## the gas-phase reaction HfCl3(StBu) → HfCl3(SH) + Me2C=CH2
transition-state theory on ωB97M-V//PBE0-D3(BJ) results
remark: not checked against measurements
log10 of the high-pressure-limit rate constant in s⁻¹ at 200 °C: -4.1
log10 of the high-pressure-limit rate constant in s⁻¹ at 300 °C: -0.9
log10 of the high-pressure-limit rate constant in s⁻¹ at 400 °C: 1.4

## amorphous form of InGaZnO4, O atom (neighbours Ga at 1.87 Å (which has 4 O), Zn at 1.92 Å (3 O), Zn at 2.08 Å (4 O), Zn at 2.19 Å (5 O)), quenched, defect-free, sample ID 8, 1 eV broadening applied, energy calibrant: measured ZnO peak
r2SCAN with half a core hole results
remark: not checked against measurements; a learned potential made the glass
O K-edge XAS peak cross-section (1st of 4 peaks): 1.08 Mb
O K-edge XAS peak cross-section (peak 2 of 4): 1.20 Mb
O K-edge XAS peak height (absolute cross section, 3rd of 4 peaks): 0.75 Mb
O K-edge absorption cross section at the 4th of 4 peaks: 0.53 Mb

## Si DB backed by three Si atoms near the Si(001)/SiO2 interface, 0.7 Å into the Si from interface 2, total charge 0, reaction: Si• + H2 → Si-H + H
r2SCAN+rVV10 results
remark: one path at one site in one model; the released atom ends up bonded, not free; an end point may not be fully relaxed; more than one step, with one saddle converged; the same calculation in HSE06 missed its lab check
forward barrier height: 1.18 eV
barrier height for the reverse reaction: 1.07 eV

## non-crystalline silicon oxycarbide containing 9 atom % C but no H (simulation cell Si42C10O64), one HF molecule, static structure, most stable location in one simulation box, center-to-nearest-atom distance in undisturbed glass: 2.61 Å, shortest contact: H···O 1.69 Å
r2SCAN+rVV10 results
remark: the glass is a bond-switching model; for the intact gas, which may also react with the glass
molecular Bader charge: -0.04 e
molecular bond length: 0.951 Å
displacement of the most displaced atom of the amorphous host: 0.05 Å
ΔE_strain of the amorphous host: 0.06 eV